Calculations on a 5-layer stack of BN in Ab Bc Cb Ba Ab stacking (stacking notation starts at the bottom, capitals mark anions) with HSE06 on r²SCAN+rVV10 geometries (remark: not checked against measurements) yield a site-averaged electrostatic potential difference φ_2 − φ_1 (layers indexed bottom to top) of 132.3 mV, a site-averaged electrostatic potential difference φ_3 − φ_2 (layers indexed bottom to top) of 5.2 mV, a site-averaged electrostatic potential difference φ_4 − φ_3 (layers indexed bottom to top) of 113.5 mV and a site-averaged electrostatic potential difference φ_5 − φ_4 (layers indexed bottom to top) of -18.9 mV.
Calculations on Cl bound to the Ti vacancy in TiAl3 (titanium trialuminide) (space group I4/mmm, no. 139) (Cl coordination: 3 Ti + 9 Al, one Al atom shifted from Al site to Ti site) with DFT (r2SCAN) yield a net Bader charge of chlorine of -1.00 e and a volume of the Cl atom's Bader basin of 18.6 Å3.
With DFT (r2SCAN), we obtain for Al at the coincidence interface of Rh(111) with Al-terminated α-Al2O3(0001) (most stable interstitial site, solute density one per 0.75 nm², cells matched 3:1 at the surfaces, in-plane twist 30°, Al2O3 strains -2.2% and -2.2%) (remark: not checked against measurements; an idealized interface, with no sites tried inside the Al2O3; the cell's two interfaces act on each other across the thin layer; the host has moments that may be an artifact) a solute segregation energy, referenced to a substitutional site in bulk Rh (negative values favour segregation) of 0.08 eV.
With B2GP-PLYP-D3(BJ)//ωB97X-D3(BJ), we obtain for gaseous [MgBr2]2 (name: magnesium dibromide dimer) (remark: not checked against measurements) an adiabatic ionization potential of 9.63 eV, a VEA of 0.68 eV, an AEA (anion rearranges) of 1.82 eV and a vertical detachment energy of the isomerized anion of 2.74 eV.
With one-shot HSE06 on r²SCAN+rVV10 orbitals and geometries, we obtain for a free-standing (010) film of 6 cation layers cut from polar orthorhombic (Pca21) ZrO2 (polar axis c, at -3% biaxial strain, bare) (remark: this method missed its lab check; the k-mesh can miss a band edge) an ionisation energy from the bulk band edge (face with the higher vacuum level) of 8.74 eV and an ionisation energy from the bulk band edge (face with the lower vacuum level) of 8.71 eV.
Calculations on a freestanding 1.05 nm (110) film of RhAl (rhodium aluminide) (space group Pm-3m, no. 221) (5 monolayers, 300 K, transport along [001]) with DFT (r2SCAN) (remark: not checked against measurements) yield a conductance per unit width in the ballistic limit (Fermi energy shifted by -0.2 eV) of 9.21 G₀/nm, a conductance per unit width in the ballistic limit (Fermi energy shifted by -0.1 eV) of 9.06 G₀/nm, a conductance per unit width in the ballistic limit (Fermi energy shifted by +0.1 eV) of 9.11 G₀/nm and a conductance per unit width in the ballistic limit (Fermi energy shifted by +0.2 eV) of 9.13 G₀/nm.
Calculations on the nearest metal to an H on metal at interstitial H (charge -1) in non-crystalline InGaZnO4 with HSE06 ΔSCF on r²SCAN geometries (remark: not checked against measurements; a learned potential made the glass; without the cell's charged background, about 0.2 eV higher per unit of positive charge; some sites include a lasting rearrangement of the glass; most sites probably have a lower form) yield a mean shift in In 3d core-electron binding energy (ΔCEBE) across 16 sites where the atom is indium, measured from that element's average in the defect-free film of -0.07 eV, an In 3d BE shift vs. the defect-free film's In mean (lowest of 16 In sites) of -0.53 eV, an In 3d core-level shift (CLS) from the mean In 3d BE of the defect-free film, maximum across the 16 sites that are In of 0.24 eV, a ΔBE(In 3d) vs. the defect-free film's In mean, avg. of the 8 sites bonded to 4 O + 1 H of 0.02 eV, a ΔBE(In 3d) vs. the defect-free film's In mean, avg. of the 8 sites bonded to 5 O + 1 H of -0.16 eV and a mean shift in Zn 2p core-electron binding energy (ΔCEBE) across 30 sites where the atom is zinc, measured from that element's average in the defect-free film of -0.06 eV.
With scalar-relativistic r²SCAN, we obtain for an isolated pair of neutral N and Nb atoms (lowest electronic state found) a HOMO energy at 1 Å of -2.08 eV, a HOMO energy at 1.1 Å of -3.43 eV, a HOMO energy at 1.2 Å of -3.71 eV, a HOMO energy at 1.3 Å of -3.99 eV, a HOMO energy at 1.4 Å of -4.26 eV and a HOMO energy at 1.5 Å of -4.51 eV.
Calculations on LaScO3 crystallized in a perovskite lattice ((111) film, biaxial ε∥ = 0%, SG Pnma) with DD-PBE0 on r²SCAN+rVV10 geometries (remark: not checked against measurements; functionals give different space groups) yield a calculated energy gap of 6.02 eV.
Calculations on an O atom (bonded to 4 Zn; 2.71 Å from the defect) at an O vacancy (charge 0; the missing O was bonded to 2 In and 1 Zn; nearest metals Zn at 1.6 Å, In at 1.9 Å, In at 2.3 Å, Zn at 2.7 Å and Zn at 3.1 Å) in amorphous indium zinc oxide with an atomic In:Zn ratio of 1:3 with DFT (r2SCAN) (remark: such values missed their lab check; a learned potential made the glass; it may ionize in a larger cell) yield a ¹⁷O QCC (C_Q) of 3.13 MHz and an EFG tensor asymmetry of 0.60.
With hybrid DFT (HSE06), we obtain for O-deficient site (V_O) with 2 F added, close to the a-HfO2/a-InGa3Zn2O8 interface (z = 0.1 Å into amorphous HfO2, with z = 0 at interface 2) (remark: one site in one model; this method missed its lab check) a 17O isotropic hyperfine interaction at the main spin-bearing atom, charge state +1 of -53.4 MHz.
With ωB97X-D3(BJ), we obtain for the transition state of the gas-phase abstraction Si(CH3)3(N(CH3)2) + CH3 → Si(CH3)3(N(CH2)(CH3)) + CH4 (doublet path) a length of the breaking C–H bond of 1.27 Å, a Mayer bond order (MBO) of the C–H bond being broken of 0.61, a forming C–H bond length of 1.47 Å and a Mayer bond order of the developing carbon–hydrogen bond of 0.43.
With HSE06 on r²SCAN geometries, we obtain for an O atom (bonded to 1 Ga and 2 Zn; 2.51 Å from the defect) at interstitial H (charge +1; as a hydroxyl; nearest metals Zn at 2.3 Å, Zn at 2.4 Å, Zn at 2.5 Å, Zn at 2.8 Å and Zn at 3.2 Å) in amorphous gallium zinc oxide with an atomic Ga:Zn ratio of 1:1 (remark: such values missed their lab check; a learned potential made the glass; the sign means little, as η is near 1) a ¹⁷O QCC (C_Q) of -4.49 MHz.
With PBEsol on HSE06 geometries, we obtain for the point defect W_Ti in rutile titanium dioxide (space group P42/mnm, no. 136) (charge +1, spin 1/2, about D2h symmetry, nucleus: O with 3 Ti at 1.94 to 1.96 Å, 5.44 Å from the atom with the most spin, mean of 4 alike) a ¹⁷O Fermi contact term of -1.42 MHz, a ¹⁷O anisotropic hfi parameter (A∥ − a)/2 of 0.05 MHz, a ¹⁷O quadrupolar coupling constant CQ of 0.93 MHz and an atomic spin population (Voronoi partitioning) of 0.001 electrons.
With r²SCAN+rVV10 with HSE06 band edges, we obtain for the point defect K_In in cubic indium phosphide (space group F-43m, no. 216) (at the chemical-potential limit giving the lowest formation energy, Δμ(K) = -0.86 eV, Δμ(In) = -0.34 eV (elemental references)) (remark: not checked against measurements) an E_form at the VBM (q = -2) of 5.19 eV.
With DFT (PBEsol), we obtain for tetragonal (P42/nmc) HfO2 with uncompensated vacancies on 3.12% of the O sites (clamped to the polar phase's (111) plane at -2% biaxial strain, in its own lowest orientation, Hf32O62 cell) (remark: the same calculation in r2SCAN+rVV10 missed its lab check; the tetragonal cell is distorted, and is tetragonal only on average) an energy referenced to the polar Pca21 film of 26.7 meV per formula unit.
Calculations on the reaction PH3* → PH2* + H* on Co/Si-terminated CoSi(100) with harmonic transition-state theory on rev-vdW-DF2 (remark: this method missed its lab check on barriers; the saddle is mainly another motion than the bond's breaking) yield a log10 of the rate constant of the forward reaction in s⁻¹ at 200 °C of 4.2, a log10 of the rate constant of the forward reaction in s⁻¹ at 300 °C of 5.7, a log10 of the rate constant of the forward reaction in s⁻¹ at 400 °C of 6.7, a log10 of the backward rate constant in site⁻¹ s⁻¹ at 300 °C and unit coverages of 7.4 and a log10 γ at 300 °C, γ = reaction probability per gas-surface collision of 0.0.
Calculations on N atoms randomly occupying interstitial sites in NiAl (nickel monoaluminide) (space group Pm-3m, no. 221) (6.1 defects per 100 lattice sites) with r²SCAN on PBEsol geometries yield a g(EF), electronic density of states per atom at the Fermi level of 0.36 states/(eV atom).
Calculations on the point defect Cr_C in 4H-silicon carbide (4H structure, Cr relaxed from the quasi-cubic C site to an interstitial-like position next to the vacancy, defect charge +1, 3 unpaired spins) with PBEsol (partly with r²SCAN force constants) + T-matrix (remark: not checked against measurements; the defect's scattering is probably a little low; a weak resonance can come from the cell's size; leaves out scattering by the defect's spin or reorientation; from a small supercell, whose images affect the defect strongly) yield a resonance frequency for phonon scattering of 3.6 THz.
With r²SCAN+rVV10//rev-vdW-DF2, we obtain for the reaction Mo(cyclo[C(CHCH3)CHCHCHCHCH])* → Mo* + cyclo[C(CHCH3)CHCHCHCHCH]* on Mo(111) (remark: this method puts whole depositions too far uphill) an energy of reaction with all species adsorbed separately of 0.22 eV.
Calculations on outward boron transport at the (111)-oriented rhodium surface (1.8 B atoms/nm², from the lowest-energy site at a depth of 2.15–4.3 Å to the lowest-energy site within 2.15 Å below the surface) with r²SCAN+rVV10 + harmonic transition-state theory on rescaled rev-vdW-DF2 geometries and vibrations (remark: not checked against measurements; the slab may have a lower magnetic state) yield a decadic logarithm of the 200 °C rate coefficient in s⁻¹ of -15.4, a decadic logarithm of the 300 °C rate coefficient in s⁻¹ of -10.4 and a decadic logarithm of the 400 °C rate coefficient in s⁻¹ of -6.9.
Calculations on the reaction N-Zr(NMe2)3* + NH3 → N-Zr(NH2)(NMe2)2* + HNMe2 (co-reactant's ligand exchange; following N-H* + Zr(NMe2)4 → N-Zr(NMe2)3* + HNMe2; the grafted Zr is bonded to one NH and one NH2 of the surface) on β-Si3N4(0001) surface with 6.0 NH2/nm² and 6.0 NH/nm² (1.50 nm² slab cell) with RPBE//r²SCAN+rVV10 (remark: not checked against measurements) yield a ΔE_ads before reaction (negative if bound) of -0.32 eV, an E_rxn (separated products vs. separated reactants) of -0.54 eV, a reaction energy at the most stable site found, from separated reactants to separated products of -0.38 eV, a ΔE_rxn from the separated reactants to the adsorbed products, prior to desorption of -0.02 eV and a desorption energy of the volatile product of -0.52 eV.
With r²SCAN+rVV10, we obtain for the reaction Si-O + H2O → Si-OH + H-O of one molecule with one Si-O bond in glassy Hf2Si2O5N2 (breaking one 1.62 Å bond picked so that both TS and product lie low in energy, where the target Si bonds to 3 O and 1 N and the outgoing O has 2 bonds to Si meeting at 132°) (remark: a learned potential made the glass; other bonds change too; includes a lasting rearrangement of the glass) a ZPE correction to the energy of the reactant complex (relative to the isolated molecule and pristine glass) of 0.11 eV and a change in zero-point energy on reaction (from the free molecule and the empty glass) of 0.10 eV.
Calculations on interstitial O in amorphous In-Ga-Zn oxide (In:Ga:Zn = 1:3:2) (charge 0, as a peroxide ion, with O bonded to Ga at 1.87 Å, Zn at 2.06 Å, Zn at 2.44 Å, and O bonded to Zn at 1.94 Å, Zn at 1.99 Å) with DFT (r2SCAN) (remark: a learned potential made the glass) yield an O–O bond length of 1.485 Å, a harmonic wavenumber of the highest localised defect vibration (host immobilised) of 893 cm-1 and an average partial charge of that oxygen from Bader analysis of -0.71 e.
With ωB97X-D3(BJ), we obtain for gaseous InMeF⁻ (singlet, anion of: fluoro(methyl)indium) a stockholder (Hirshfeld) charge on In of -0.08 e, a total Hirshfeld charge of the methyl group of -0.42 e and a stockholder (Hirshfeld) charge on F of -0.50 e.
With DFT (r2SCAN), we obtain for interstitial O2 in an amorphous In–Ga–Zn oxide with atomic ratio In:Ga:Zn = 10:1:1 (charge -1, as a superoxide ion, with O bonded to In at 2.36 Å, In at 2.37 Å, and O bonded to Ga at 2.17 Å, In at 2.51 Å) (remark: a learned potential made the glass) an O–O bond length of 1.361 Å, a harmonic wavenumber of the highest localised defect vibration (host immobilised) of 1029 cm-1 and an average partial charge of that oxygen from Bader analysis of -0.48 e.
Calculations on the aqueous conversion of [RuF(OH)4(H2O)]⁻ (octahedral, triplet) to [RuF(OH)4]⁻ (trigonal bipyramidal, singlet) (balanced by liquid water) with ωB97M-V/SMD//B3LYP-D4 with no outer waters (remark: not checked against measurements) yield a ΔG°(25 °C) of 14.7 kJ/mol.
Calculations on H_i near the Al2O3/4H-SiC(0001) interface (5.2 Å into the 4H-SiC from interface 1, the Si face, (0001), of 4H-SiC against Al2O3, bonded to 1 C + 1 Si at charge +1, bonded to 4 Si at charge -1) with hybrid DFT (HSE06) (remark: one site in one model; a metastable level; this method missed its lab check; includes rebonding) yield a vertical transition level for charge 0 to +1 above the VBM of 4H-SiC of -0.20 eV, a reorganization energy in the final charge state, q = 0 → +1 of 2.68 eV and a ΔQ (+1/0) of 2.4 amu^½ Å.
Calculations on an O atom (bonded to 1 In and 3 Zn; 3.74 Å from the defect) at interstitial H (charge -1; as H on metal; nearest metals In at 1.8 Å, Ga at 2.3 Å, Ga at 2.7 Å, Zn at 2.8 Å and Zn at 3.0 Å) in amorphous indium gallium zinc oxide with an atomic ratio of In:Ga:Zn = 4:2:3 with HSE06 on r²SCAN geometries (remark: such values missed their lab check; a learned potential made the glass; usually not the lowest form at this charge) yield a ¹⁷O QCC (C_Q) of 2.06 MHz.
Calculations on hydrogen interstitial (H_i) in a-In-Ga-Zn-O with In:Ga:Zn = 5:1:6 (sample #3, 162 atoms) with r²SCAN + transition-state theory (remark: a learned potential made the glass; the activation energy is too high, to judge by measurements) yield a log10(D [cm²/s]) (q = +1, T = 100 °C) of -18.8, a log10(D [cm²/s]) (q = +1, T = 200 °C) of -15.0, a log10(D [cm²/s]) (q = +1, T = 300 °C) of -12.5 and a log10(D [cm²/s]) (q = +1, T = 400 °C) of -10.8.
Calculations on gaseous Mo(SiH2F)F4 with ωB97M-V//ωB97X-D3(BJ) yield a multiplicity of the electronic ground state of 2.
Calculations on a free-standing 1.95 nm thick (001) film of MoSi2 (space group I4/mmm) (15 atomic layers, both faces Si-terminated and cut 1.29 Å above the next Mo layer, 300 K, current along [110]) with DFT (r2SCAN) (remark: not checked against measurements) yield a conductance per unit width in the ballistic limit (Fermi energy shifted by -0.2 eV) of 5.72 G₀/nm, a conductance per unit width in the ballistic limit (Fermi energy shifted by -0.1 eV) of 4.86 G₀/nm, a conductance per unit width in the ballistic limit (Fermi energy shifted by +0.1 eV) of 5.27 G₀/nm and a conductance per unit width in the ballistic limit (Fermi energy shifted by +0.2 eV) of 6.03 G₀/nm.